DFT results

tetragonal PrCo₂B₂ (space group I4/mmm) was studied in r2SCAN meta-GGA, where its average interband contribution to Im(ε) in the 800–2500 nm range equals 23. Within r2SCAN meta-GGA, monoclinic Ba₂Pd₆GeSb (space group C2/m) is found to have an average interband contribution to Im(ε) in the 800–2500 nm range of 22. Within r2SCAN meta-GGA, Mg3In (space group R-3m) is found to have an average interband contribution to Im(ε) in the 800–2500 nm range of 68. Within r2SCAN meta-GGA, orthorhombic Zr₅Ga₂Sb₂ (space group Cmce) is found to have an average interband contribution to Im(ε) in the 800–2500 nm range of 27.